compound & space group & system & method & mean NN distance [angstrom] & film thickness (nucleus to nucleus) [angstrom] & shortest nearest-neighbor distance [angstrom] \\
\hline
PdCs2C2 & P-3m1 & (11-20) surface, d_slab = 8.6 Å & PBE & 2.167 & 5.887 & 1.271 \\
Ga3InP2As2 & Cm & (010) surface, d_slab = 10.0 Å & PBEsol & 2.388 & 8.534 & 2.316 \\